LiSc [Pm-3m] | DFT (PBEsol) | volume: 20.5 Å³ per atom
Mn2NiMgAl4 [Pmmm] | DFT (PBE) | energy of formation: -0.22 eV per atom
Sc2AlSb3 [P-6m2] | DFT (PBEsol) | density of states within about 0.2 eV of the Fermi level: 0.320 states/eV per atom
Hg7S6Se [R3m] | DFT (PBE) | energy of formation: -0.13 eV per atom
Ba2TiSnO6 [Pmm2] | DFT (PBEsol) | mean electron mass: 0.36 electron masses
SiO2 [Fddd], -0.5% uniaxial strain along [100] | DFT (PBEsol) | hole mass (harmonic mean over directions): 2.381 m_e | energy relative to the unstrained cell: 0.169 meV/atom | uniaxial stress, positive in tension: -0.606 GPa
HfNiGe2 [Pmn2_1], -2.4% uniaxial strain along [001] | DFT (PBE) | density of states within about 0.2 eV of the Fermi level: 0.373 states/eV per atom
Ti2TaMoSe8 [Pmm2] | rev-vdW-DF2 | volume: 21.6 Å³ per atom
Cd2SeSO8 [Amm2], +1.6% biaxial strain in the (001) plane | PBE+D3(BJ) | hole mass (harmonic mean over directions): 1.861 m_e | energy relative to the unstrained cell: 2.800 meV/atom | mean in-plane stress, positive in tension: 1.948 GPa
half-Heusler HfPtSn | DFT-LDA (remark: without LO-TO splitting) | top optical phonon: 177 cm⁻¹
Sb2OTe2 [P4/nmm] | DFT-LDA | calculated band gap: 0.00 eV
GeSi2N4 [Pm], -1.5% biaxial strain in the (010) plane | DFT (PBE) | volume: 11.0 Å³ per atom